{"formula": "Cs5CrS4", "sg": "P42/nmc", "xc": "DFT (PBE)", "largest atomic magnetic moment [μB]": 2.43, "net magnetization [T]": 0.00, "energy gain of the FM state over the most stable alternative spin configuration [meV per magnetic atom]": -1}
{"formula": "TiSi2", "sg": "Pnma", "xc": "DFT (PBE)", "heat of formation [eV/atom]": -0.48, "measured": "TiSi2 (orthorhombic, Fddd): formation enthalpy = -42.9 kcal/mol"}
{"formula": "K2SbAs3Te2", "sg": "P21/m", "xc": "hybrid DFT (HSE06)", "computed E_g [eV]": 1.53}
{"formula": "LaScAl2", "sg": "P4/mmm", "xc": "DFT (r2SCAN)", "heat of formation [eV/atom]": -0.42}
{"formula": "SiO2N", "sg": "Imma", "xc": "DFT (r2SCAN)", "net spin moment [μ_B/atom]": 0.00}
{"formula": "Gd5Pd2Bi", "sg": "I4/mcm", "xc": "DFT (PBE)", "crystal density [g cm⁻³]": 9.16, "energy above the lowest-energy combination of other phases [meV per atom]": 9, "cohesive energy of the solid [eV/atom]": 4.23, "Fermi-level density of states [per eV per atom]": 1.22}
{"formula": "Lu2O2Te", "sg": "I4/mmm", "xc": "DFT (r2SCAN)", "shear modulus G [GPa]": 45, "elastic modulus (E) [GPa]": 115}
{"formula": "Li2Pt(OH)6", "sg": "P-31m", "xc": "hybrid DFT (HSE06)", "computed E_g [eV]": 4.53}